Co2AgCu (P-6m2) / EAM (force field) / elastic constant C44 41.32 GPa / Poisson's ratio (Hill average) 0.357 / longitudinal speed of sound in a polycrystal 4.655 km/s / transverse speed of sound in a polycrystal 2.194 km/s / elastic Debye temperature 312.4 K
C2SiTa (P3m1) / SevenNet-0 (machine-learned potential) / elastic constant C44 57.17 GPa / Poisson's ratio (Hill average) 0.349 / longitudinal speed of sound in a polycrystal 6.073 km/s / transverse speed of sound in a polycrystal 2.924 km/s / elastic Debye temperature 425.4 K
ordered In0.5Al0.5Sb (R3m), in the InGaSb2 lattice / PET-OMat-S (machine-learned potential) / elastic constant C44 19.16 GPa / Poisson's ratio (Hill average) 0.285 / longitudinal speed of sound in a polycrystal 3.863 km/s / transverse speed of sound in a polycrystal 2.120 km/s / elastic Debye temperature 218.6 K
lead cadmium selenide (PbCdSe2) (R-3m) / SevenNet-0 (machine-learned potential) / elastic constant C44 23.64 GPa / Poisson's ratio (Hill average) 0.339 / longitudinal speed of sound in a polycrystal 3.318 km/s / transverse speed of sound in a polycrystal 1.636 km/s / elastic Debye temperature 183.1 K
CdHgS2 (P-4m2) / Stillinger-Weber (force field) / elastic constant C44 37.44 GPa / Poisson's ratio (Hill average) 0.286 / longitudinal speed of sound in a polycrystal 4.148 km/s / transverse speed of sound in a polycrystal 2.272 km/s / elastic Debye temperature 258.0 K
yttrium indium nitride (YInN2) (P4/mmm), under an applied pressure of 3 GPa / LDA / elastic constant C44 110.0 GPa
face-centered cubic Rh / PBE / elastic constant C44 187.1 GPa [observed: C44 = 184 GPa (single crystal)]
Mn2PI (P3m1) / PET-OMat-S (machine-learned potential) (remark: not the ground state; doubtful: it relaxed to a cell whose proportions differ from the given one's by over 8%) / elastic constant C44 1.62 GPa / Poisson's ratio (Hill average) 0.387 / longitudinal speed of sound in a polycrystal 2.377 km/s / transverse speed of sound in a polycrystal 1.022 km/s / elastic Debye temperature 115.5 K
AuCu3-type ScIn3 (Pm-3m) / r2SCAN / elastic constant C44 22.83 GPa / Poisson's ratio (Hill average) 0.330 / longitudinal speed of sound in a polycrystal 3.700 km/s / transverse speed of sound in a polycrystal 1.864 km/s / elastic Debye temperature 219.8 K
sodium hafnium chloride (Na2Hf3Cl8) (R3m) / PET-MAD-S 1.6 (machine-learned potential) / elastic constant C44 10.03 GPa / Poisson's ratio (Hill average) 0.286 / longitudinal speed of sound in a polycrystal 3.525 km/s / transverse speed of sound in a polycrystal 1.928 km/s / elastic Debye temperature 224.3 K
intermetallic AuCuIn4 (I422) / MACE-MPA-0 (machine-learned potential) / elastic constant C44 9.11 GPa
CGeSnTa (P3m1) / PET-OMAD-S (machine-learned potential) / elastic constant C44 22.77 GPa / Poisson's ratio (Hill average) 0.386 / longitudinal speed of sound in a polycrystal 4.009 km/s / transverse speed of sound in a polycrystal 1.729 km/s / elastic Debye temperature 222.1 K
yttrium ruthenium aluminum silicide (YRu3AlSi) (P63/mmc) / MACE-MPA-0 (machine-learned potential) / elastic constant C44 72.08 GPa
Cd6S4SeTe (P3m1) / SevenNet-0 (machine-learned potential) / elastic constant C44 11.63 GPa / Poisson's ratio (Hill average) 0.367 / longitudinal speed of sound in a polycrystal 3.593 km/s / transverse speed of sound in a polycrystal 1.647 km/s / elastic Debye temperature 181.2 K
indium gallium aluminum arsenide (InGaAlAs3) (P3m1) / PET-OMat-S (machine-learned potential) / elastic constant C44 29.04 GPa / Poisson's ratio (Hill average) 0.258 / Vickers hardness (empirical estimate) 4.922 GPa / longitudinal speed of sound in a polycrystal 4.603 km/s / transverse speed of sound in a polycrystal 2.629 km/s / elastic Debye temperature 295.1 K
Cd2STe (R3m) / PBE / elastic constant C44 11.86 GPa / Poisson's ratio (Hill average) 0.344 / longitudinal speed of sound in a polycrystal 3.433 km/s / transverse speed of sound in a polycrystal 1.675 km/s / elastic Debye temperature 177.5 K
Cu2O4SiZn (P-3m1) / MACE-MPA-0 (machine-learned potential) / elastic constant C44 35.76 GPa
ordered Ta0.5Nb0.5P (P4/mmm) / PET-OMat-S (machine-learned potential) / elastic constant C44 42.26 GPa / Poisson's ratio (Hill average) 0.318 / longitudinal speed of sound in a polycrystal 5.663 km/s / transverse speed of sound in a polycrystal 2.926 km/s / elastic Debye temperature 384.4 K
Au (I4/mmm) / EAM (force field) / elastic constant C44 53.49 GPa / Poisson's ratio (Hill average) 0.432 [observed: Au (fcc, Fm-3m): Poisson's ratio = 0.42]
GeO3Sn (R32) / MACE-MPA-0+D3(BJ) (machine-learned potential) / elastic constant C44 31.66 GPa
HgZn3S3Se (P3m1) / Stillinger-Weber (force field) / elastic constant C44 26.75 GPa
BaCdSnH2 (P3m1) / MACE-MPA-0 (machine-learned potential) / elastic constant C44 29.81 GPa
PrAlO2S (P4/mmm) / PET-OMat-S (machine-learned potential) / elastic constant C44 59.62 GPa / Poisson's ratio (Hill average) 0.271
ordered GeS0.5Se0.5 (R-3m) / PBEsol / elastic constant C44 72.75 GPa / Poisson's ratio (Hill average) 0.204 / longitudinal speed of sound in a polycrystal 5.097 km/s / transverse speed of sound in a polycrystal 3.109 km/s / elastic Debye temperature 375.1 K
As5Ga4In3N2 (R3m) / PET-OMAD-S (machine-learned potential) / elastic constant C44 16.26 GPa / Poisson's ratio (Hill average) 0.365 / Vickers hardness (empirical estimate) 3.155 GPa / longitudinal speed of sound in a polycrystal 4.153 km/s / transverse speed of sound in a polycrystal 1.913 km/s / elastic Debye temperature 231.5 K
indium gallium aluminum nitride (In2Ga3AlN6) (P3m1) / PET-OMAD-S (machine-learned potential) / elastic constant C44 63.95 GPa / Poisson's ratio (Hill average) 0.294 / Vickers hardness (empirical estimate) 11.55 GPa / longitudinal speed of sound in a polycrystal 6.580 km/s / transverse speed of sound in a polycrystal 3.555 km/s / elastic Debye temperature 508.1 K
ordered Hf0.5Zr0.5N (P-6m2) / PET-OMAD-S (machine-learned potential) / elastic constant C44 140.7 GPa / Poisson's ratio (Hill average) 0.237 / longitudinal speed of sound in a polycrystal 6.380 km/s / transverse speed of sound in a polycrystal 3.746 km/s / elastic Debye temperature 547.2 K
Al4SSeTe2 (P3m1) / MACE-MPA-0+D3(BJ) (machine-learned potential) / elastic constant C44 13.23 GPa / Poisson's ratio (Hill average) 0.268
C2SiTi (R3m) / SevenNet-0 (machine-learned potential) / elastic constant C44 51.97 GPa / Poisson's ratio (Hill average) 0.340 / longitudinal speed of sound in a polycrystal 8.921 km/s / transverse speed of sound in a polycrystal 4.396 km/s / elastic Debye temperature 647.0 K
intermetallic Mn2Au3Ni3 (P-4m2) / MACE-MPA-0 (machine-learned potential) / elastic constant C44 70.87 GPa / Poisson's ratio (Hill average) 0.342 / longitudinal speed of sound in a polycrystal 4.155 km/s / transverse speed of sound in a polycrystal 2.038 km/s / elastic Debye temperature 279.8 K
Ta4Mo2RuCo (R-3m) / MACE-MPA-0 (machine-learned potential) / elastic constant C44 118.8 GPa / Poisson's ratio (Hill average) 0.317 / longitudinal speed of sound in a polycrystal 5.522 km/s / transverse speed of sound in a polycrystal 2.860 km/s / elastic Debye temperature 378.7 K
fcc Pd / PBEsol / elastic constant C44 77.14 GPa / Poisson's ratio (Hill average) 0.381 / longitudinal speed of sound in a polycrystal 4.767 km/s / transverse speed of sound in a polycrystal 2.089 km/s / elastic Debye temperature 287.9 K [observed: C44 = 71 GPa (single crystal), Poisson's ratio = 0.39 (fcc, 298 K, annealed), longitudinal speed of sound = 4.57 km/s (ultrasonic), transverse speed of sound = 1900 m/s (fcc), Debye temperature = 275 K (fcc, 298 K, calorimetric)]